Simulation summary

Task: estimate the r²SCAN+U result for Fe₄MnO₁₆W₃ [C2].
Answer: maximum local magnetic moment 4.09 μB, μ_0M_s 0.00 T and energy by which FM order is favored over the best competing order -98 meV per magnetic atom

Task: estimate the HSE06 hybrid DFT result for AlMnO₃ [Pnma] (remark: the magnetic order is undecided).
Answer: maximum local magnetic moment 3.37 μB and μ_0M_s 0.00 T

Task: estimate the r²SCAN+rVV10 result for F₂NbSe [P-1].
Answer: maximum local magnetic moment 0.73 μB and energy by which FM order is favored over the best competing order -38 meV per magnetic atom

Q: What does r2SCAN meta-GGA give for BaMn₃S₄ [Cmc2₁]?
A: The maximum local magnetic moment is 4.16 μB, the μ_0M_s is 0.00 T and the energy by which FM order is favored over the best competing order is -146.7 meV per magnetic atom.

Task: estimate the HSEsol result for Cl₃RbSc [Pnma].
Answer: maximum local magnetic moment 0.66 μB, μ_0M_s 0.00 T and energy by which FM order is favored over the best competing order -7 meV per magnetic atom

Q: What does HSE06 hybrid DFT give for CuO₄Y₂ [Cmce]?
A: The maximum local magnetic moment is 0.66 μB, the μ_0M_s is 0.00 T and the energy by which FM order is favored over the best competing order is -135 meV per magnetic atom.

Task: estimate the r²SCAN+U result for FOV [Cmmm].
Answer: maximum local magnetic moment 1.46 μB, μ_0M_s 0.00 T and energy by which FM order is favored over the best competing order -210 meV per magnetic atom

Q: What does r2SCAN meta-GGA give for BFe₄Sm [P6/mmm] (remark: 4f moments left out)?
A: The maximum local magnetic moment is 2.81 μB, the μ_0M_s is 1.22 T, the spin polarization ratio at the Fermi energy (absolute value) is 13 % and the energy by which FM order is favored over the best competing order is 19 meV per magnetic atom.

Q: What does r2SCAN meta-GGA give for MnFe2 [Cmcm] (remark: the magnetic order is undecided)?
A: The maximum local magnetic moment is 3.61 μB, the μ_0M_s is 2.78 T and the spin polarization ratio at the Fermi energy (absolute value) is 52 %.

Task: estimate the r2SCAN meta-GGA result for CMnV [P4/nmm].
Answer: maximum local magnetic moment 3.09 μB, μ_0M_s 0.00 T, spin polarization ratio at the Fermi energy (absolute value) 0.00 % and energy by which FM order is favored over the best competing order -210 meV per magnetic atom

Q: What does r2SCAN meta-GGA give for FIr₂O₃ [C2/m] (remark: the magnetic order is undecided)?
A: The maximum local magnetic moment is 0.16 μB, the μ_0M_s is 0.04 T, the spin polarization ratio at the Fermi energy (absolute value) is 3 % and the energy by which FM order is favored over the best competing order is 0.0 meV per magnetic atom.

Task: estimate the r²SCAN+U+rVV10 result for CrO₄SeSn [P2₁] (remark: the magnetic order is undecided).
Answer: maximum local magnetic moment 2.39 μB, μ_0M_s 0.00 T, spin polarization ratio at the Fermi energy (absolute value) 0.00 % and energy by which FM order is favored over the best competing order -28 meV per magnetic atom

Task: estimate the r²SCAN+U result for CuHfNiO₄ [P2/c].
Answer: maximum local magnetic moment 1.66 μB, μ_0M_s 0.03 T and energy by which FM order is favored over the best competing order -31 meV per magnetic atom

Task: estimate the r2SCAN meta-GGA result for Mn2FeIr [P3121].
Answer: maximum local magnetic moment 3.64 μB, μ_0M_s 0.00 T, spin polarization ratio at the Fermi energy (absolute value) 0.00 % and energy by which FM order is favored over the best competing order -249 meV per magnetic atom

Task: estimate the r²SCAN+U result for Co₂F₆Li [C2] (remark: the magnetic order is undecided).
Answer: maximum local magnetic moment 3.14 μB, μ_0M_s 0.00 T and energy by which FM order is favored over the best competing order -0.9 meV per magnetic atom

Q: What does r2SCAN meta-GGA give for Tl2ScTiTe4 [P2/m] (remark: the magnetic order is undecided)?
A: The maximum local magnetic moment is 0.90 μB, the μ_0M_s is 0.05 T, the spin polarization ratio at the Fermi energy (absolute value) is 70 % and the energy by which FM order is favored over the best competing order is -1 meV per magnetic atom.

Task: estimate the r2SCAN meta-GGA result for Al₃Co₂Pd₃Zn [I4mm] (remark: the magnetic order is undecided).
Answer: maximum local magnetic moment 1.68 μB, μ_0M_s 0.00 T, spin polarization ratio at the Fermi energy (absolute value) 0.00 % and energy by which FM order is favored over the best competing order -1 meV per magnetic atom

Q: What does HSE06 hybrid DFT give for Al₂O₄V [Pmmn]?
A: The maximum local magnetic moment is 2.11 μB, the μ_0M_s is 0.00 T and the energy by which FM order is favored over the best competing order is -315 meV per magnetic atom.

Q: What does r2SCAN meta-GGA give for MnIrAl2 [P4/mmm]?
A: The maximum local magnetic moment is 2.91 μB, the μ_0M_s is 0.57 T, the spin polarization ratio at the Fermi energy (absolute value) is 24 % and the energy by which FM order is favored over the best competing order is 22 meV per magnetic atom.

Q: What does r²SCAN+U give for CoO₆Pd₂Zr [P-1]?
A: The maximum local magnetic moment is 2.60 μB and the energy by which FM order is favored over the best competing order is -6 meV per magnetic atom.

Q: What does r2SCAN meta-GGA give for Fe₃ReY₂ [P6₃/mmc]?
A: The maximum local magnetic moment is 2.74 μB, the μ_0M_s is 0.00 T, the spin polarization ratio at the Fermi energy (absolute value) is 0.00 % and the energy by which FM order is favored over the best competing order is -61 meV per magnetic atom.

Task: estimate the r²SCAN+rVV10 result for Cr₂RuS₅ [P6₃/mmc] (remark: the magnetic order is undecided).
Answer: maximum local magnetic moment 2.68 μB, μ_0M_s 0.00 T, spin polarization ratio at the Fermi energy (absolute value) 0.00 % and energy by which FM order is favored over the best competing order -11 meV per magnetic atom

Q: What does r²SCAN+rVV10 give for CrInS₅Zn₂ [P3m1]?
A: The maximum local magnetic moment is 2.82 μB, the μ_0M_s is 0.00 T and the energy by which FM order is favored over the best competing order is -5 meV per magnetic atom.

Task: estimate the r2SCAN meta-GGA result for Ba₂Fe₂MnO₁₁ScSm₂ [P2₁] (remark: 4f moments left out).
Answer: maximum local magnetic moment 3.64 μB, μ_0M_s 0.00 T and energy by which FM order is favored over the best competing order -167 meV per magnetic atom